Computed values

MnNi5 (Cmmm), (131) surface
functional: r²SCAN
remark: on (131), O next to Mn, H to Mn and Ni
r2SCAN H$_2$O* dissociation barrier: 0.76 eV
kinetic barrier to dissociative adsorption of H$_2$O gas with the r2SCAN meta-GGA: 0.20 eV
r2SCAN transition-state energy for H$_2$O dissociation: 0.201 eV

Cu$_2$Se$_2$SiTe$_2$Zn (C2)
functional: r²SCAN
calculated density: 5.54 g/cm^3
cohesive energy: 3.28 eV per atom

ordered AlAs$_{0.25}$P$_{0.75}$ (124) surface (Amm2)
functional: r2SCAN+rVV10
surface energy: 1.11 J/m2

CuAu-ordered In$_{0.5}$Ga$_{0.5}$P (001) surface (P$\bar{4}$m2)
functional: r²SCAN
surface energy: 1.01 J/m2

2H-LiS$_2$Ta, $\mathrm{V_{Li}}$
functional: the study of a defect (r2SCAN, against HSE06's band edges)
defect formation enthalpy at mid-gap E$_F$ under the growth conditions most favourable to the defect: -0.87 eV

ZnGeTeO6 (P312), (0001) surface
functional: r²SCAN
VBM depth below vacuum: 7.90 eV

Ba$_3$Cl$_2$In$_2$O$_5$ (I4/mmm)
functional: HSE06
computed band gap E$_g$: 2.93 eV

GeO$_3$Tl$_2$ (Cmc2$_1$)
functional: r2SCAN+rVV10
net magnetization: 0.00 μB/atom